First-principles data

Formula, Symmetry, Method, Absorption coefficient at 5000 nm by DMFT [per μm], Paramagnet's gap in DMFT's optics [eV], "Weight of the conductivity under 0.5 eV by DMFT, as a share of the bands' [%]", Reflectance at 5000 nm by DMFT [%], Solar absorptance of a flat surface by DMFT [%]
AlTi4C3, "P63/mmc, hexagonal", r²SCAN+DMFT at 600 K, 27.2, 0.0, 97, 84, 48.4
Co2Ce2Ge2C, "C2/m, monoclinic", r²SCAN+DMFT at 600 K with a fixed double counting and no 4f levels on trivalent Ce, 29.1, 0.0, 97, 87, 48.9